DFT results

With r2SCAN+rVV10, we obtain for the band of the twist of CH2 bonded to C and O (mixed with the rock of CH3 bonded to C; 3 modes per cell) at the reacting site after the step O-H* + Hf(OEt)4 → O-Hf(OEt)3* + EtOH on α-cristobalite SiO2(101) with a single-silanol density of 4.9 nm⁻² (simulation cell of 1.6 nm²) (remark: such values missed their lab check in r2SCAN+rVV10; the product may have lower forms) a harmonic freq. (intensity-weighted avg.) of 1302 1/cm and a harmonic vibrational frequency upon H-to-D isotopic substitution of 931 1/cm.